First-principles data

Formula & System & Functional & Remark & Result \\
\hline
O vacancy binding two H atoms in amorphous In-Ga-Zn-O (In:Ga:Zn = 3:1:2) & mean value over the sites & HISS & a learned potential made the glass; not checked against measurements; in r2SCAN it would probably ionise first at some sites; a larger cell would probably lower r2SCAN's barrier at most sites & minimum single-hop activation energy for 2 M–H → H$_2$ (q = 0) 1.30 eV \\
InGaZnO$_4$ (amorphous) & O atom (bonded to 2 In and 2 Ga; to 3 In and 2 Ga without the defect; 3.65 Å from the defect) at interstitial H (charge -1; as a hydroxyl; nearest metals Ga at 2.3 Å, In at 2.4 Å, Ga at 2.4 Å, Ga at 2.6 Å and In at 3.0 Å) & r²SCAN & such values missed their lab check; a learned potential made the glass; metals trap two of the electrons, and in HSE06 such forms are almost never as stable as charge +1; includes a lasting rearrangement of the glass & ¹⁷O quadrupolar coupling constant C_Q 4.90 MHz; quadrupolar asymmetry parameter η$_Q$ 0.53 \\
solution-phase equilibrium [Fe(C$_2$O$_4$)(H$_2$O)$_4$]⁺ ⇄ [Fe(C$_2$O$_4$)(OH)(H$_2$O)$_3$] + H⁺ (solvent: water) & ligand, in any protonation state: oxalate & PBE0-D3(BJ)/SMD//B3LYP-D4 with no outer waters and a literature proton hydration energy & the same calculation in ωB97M-V/SMD missed its lab check; the method's mean absolute error on like measurements is 4.1 log units & −log K$_a$ at 25 °C 0.6 \\
aqueous [Au(C3H4N2)(OH)(H2O)2]²⁺ & square planar, singlet, ligand bound by 1 ring N, protonated at ring N; ligand, in any protonation state: imidazole & ωB97M-V/SMD//B3LYP-D4 with no outer waters & - & energy of the highest occupied molecular orbital -9.936 eV; lowest unoccupied molecular orbital (LUMO) energy (state may be diffuse) -1.633 eV; continuum solvation energy -893.4 kJ mol⁻¹; dipole moment (origin at the center of mass) 5.89 D \\
otherwise H-covered GaN(0001) & reaction NH2* + H* → NH3(g) (recombinative desorption) at two neighbouring top atoms (Ga-NH2 and Ga-H), H on three top atoms in four, 1.05 nm² cell & r²SCAN+rVV10 & the surface rearranged as it relaxed & TS distance between the N and H atoms that become bonded 1.42 Å; TS bond length of the Ga–H bond that is cleaved 1.82 Å; TS bond length of the Ga–N bond that is cleaved 1.94 Å; lower bound on the imaginary frequency of the transition state 1205 cm-1 \\
bare (110) face of tungsten & HfCl4 adsorbed on a full inhibitor layer of pyridine (bound by pyridine → C5H4N* + ½ H2; 4.7 per nm²), 1.48 nm² of surface per supercell & transition-state theory on r²SCAN+rVV10 & not checked against measurements; the inhibitors move aside, over an unknown barrier; with estimated vibrations & log₁₀ of the Arrhenius prefactor for desorption of the intact molecule, in s⁻¹, at 250 °C 18.3 \\
formerly bare MgO(100) after exchanging 5.7 O per nm² for Br at 2 Br per O & periodic surface cell, 1.41 nm² in area & r²SCAN+rVV10 & a rebuilt layer, which a real surface needn't reach; from a provisional projection & mean Br-Mg ICOHP for added bromine bonded to 2 Mg -1.38 eV; ICOBI_avg (Br–Mg) for added Br with 2 Br–Mg bonds 0.21 \\
aminated monoclinic HfO2(001), with 3.8 bridging NH2 and 3.8 bridging OH per nm² & etch step *Hf + *NH2 + HF(g) + NH3(g) → *Hf-F + NH3(g) + NH3(g) (HF turning NH2 into NH3, with NH3 as the proton's relay), 1.06 nm² cell & transition-state theory on ωB97M-V//r²SCAN+rVV10 & not checked against measurements; a lower path may exist; the products lie above the transition state; the surface is metastable, as it has a lower form & log10(k/s⁻¹) from the adsorbed state at 25 °C 10.3; log10(k/s⁻¹) from the adsorbed state at 250 °C 11.2; log10(k/s⁻¹) from the adsorbed state at 600 °C 11.6 \\
wurtzite GaN doped with Ge (12.5% of cation sites), charge-compensated by cation vacancies (4.17% of cation sites) & fully relaxed Ga$_{40}$Ge$_6$N$_{48}$ supercell, one special quasi-random structure & r²SCAN & not checked against measurements & unit-cell parameter a 3.180 Å; lattice constant c 5.171 Å \\
SiF4 adsorbed on Si-terminated PtSi(011) (axes b < a < c) & - & rev-vdW-DF2 & this method missed its lab check & adsorption energy E$_{ads}$ (negative = bound) -0.21 eV; E$_{form}$ (ref. HF(g), SiH$_4$(g), H$_2$(g)) -5.36 eV \\
4H-silicon carbide & vacancy–Cl defect pair (V$_{\mathrm{C}}$–Cl$_{\mathrm{C}}$), h-site C next to h-site C, N↑ − N↓ equivalent to 1 μB with defect charge +2 and 0 μB with defect charge +1, not the ground-state form but a metastable one at charge +2 & DD-r²SCAN + one-dimensional multiphonon theory with HSE06 coupling & such values missed their lab check badly, and real capture can be far faster & direct NMP hole capture cross section, 300 K, charge state +1 4.5e-21 cm² \\
amorphous SiO$_2$ surface with an OH density of 4.1 nm⁻² & inhibitor layer of butanoic acid (bound by nPrCOOH + OH* → C4H7O2* + H2O), 1.45 nm² of surface per supercell & r²SCAN+rVV10 & this method missed its lab check on layers' densities and losses; one patch of a glass that a learned potential made; the slab has a lower form & reaction energy per added molecule from 0 to 0.7 per nm² -0.29 eV; reaction energy per added molecule from 0.7 to 1.4 per nm² -0.07 eV; reaction energy per added molecule from 1.4 to 2.1 per nm² 0.20 eV; reaction energy per added molecule from 2.1 to 2.8 per nm² -0.08 eV; reaction energy per added molecule from 2.8 to 3.4 per nm² 0.16 eV; reaction energy per added molecule from 3.4 to 4.1 per nm² 0.48 eV \\